Formula & Symmetry & Theory & Volume [Å³ per atom] \\
\hline
Ti3AlO6 & R3 & DFT-PBEsol & 9.8 \\